{"formula": "amorphous ternary oxide containing indium and zinc in a mole ratio of 2 to 1", "case": "O atom (bonded to 3 In; 2.56 Å from the defect) at an O vacancy holding two H (charge +2; as one H on metal and a hydroxyl; the missing O was bonded to 4 In; nearest metals In at 1.9 Å, In at 2.0 Å, In at 2.4 Å, In at 2.6 Å and In at 3.3 Å)", "xc": "r2SCAN", "remark": "not checked against measurements; a learned potential made the glass; includes a lasting rearrangement of the glass; without the cell's charged background, about 0.2 eV higher per unit of positive charge; with the core hole its sign may differ", "ΔEB(O 1s, initial state) with respect to the pristine-film O average [eV]": -0.42, "initial-state oxygen 1s core-electron binding energy minus that of the same atom without the defect [eV]": 0.21}
{"formula": "amorphous ternary oxide containing indium and zinc in a mole ratio of 1 to 1", "case": "O atom (bonded to 3 In and 1 Zn; 3.11 Å from the defect) at an O vacancy with one H 2.2 Å away (charge -1; as H on metal; the missing O was bonded to 2 In and 1 Zn; the metals nearest to the vacant site are Zn at 1.7 Å, In at 1.7 Å, In at 1.9 Å, Zn at 3.1 Å and Zn at 3.5 Å)", "xc": "r2SCAN", "remark": "not checked against measurements; a learned potential made the glass; it may ionize in a larger cell; metals trap two of the electrons, and in HSE06 such forms are almost never as stable as charge +1; without the cell's charged background, about 0.2 eV higher per unit of positive charge; with the core hole its sign may differ", "ΔEB(O 1s, initial state) with respect to the pristine-film O average [eV]": 0.06, "initial-state oxygen 1s core-electron binding energy minus that of the same atom without the defect [eV]": -0.04}